DFT results

Compound; Space group; System; Functional; Remark; Surface energy σ [J m-2]
KCsC2 (010); Pnma; d_slab = 5.9 Å; r2SCAN meta-GGA; -; 0.25
Na4TlI5; Immm; (001) surface, 11.5 Å film; PET-MAD-S 1.6+D3(BJ) (machine-learned potential); -; 0.34
Rh3Hf2Y (101); P4/mmm; d_slab = 9.2 Å; HISS; doubtful: it includes the strain energy of another functional's geometry; 2.01
SnAu3Mg2Sr3 (010); Amm2; d_slab = 6.7 Å; HSE12s; doubtful: it includes the strain energy of another functional's geometry; 0.75
Au2BaGeTe4 (010); I222; d_slab = 4.0 Å; r²SCAN+SOC; doubtful: it includes the strain energy of another functional's geometry; 0.19
ZrNbGa; I4/mmm; (100) surface, 9.6 Å film; DFT-LDA; doubtful: it includes the strain energy of another functional's geometry; 2.43
PtRh2 (101); I4/mmm; d_slab = 10.5 Å; DFT (PBEsol); -; 2.54
Nb3PdS6; R-3; (11-20) surface, 8.7 Å film; r²SCAN+D3(BJ); -; 0.66
ZnHf5 (010); Cmmm; d_slab = 12.9 Å; r2SCAN meta-GGA; -; 2.11
Ni6W7 (10-11); R-3m; d_slab = 4.1 Å; DFT (PBEsol); -; 3.31
Cu2Ni3Ru (11-20); P3m1; d_slab = 7.6 Å; r2SCAN meta-GGA; doubtful; 2.21
MoW5V6 (001); Immm; d_slab = 19.3 Å; PET-MAD-S 1.6 (machine-learned potential); -; 3.34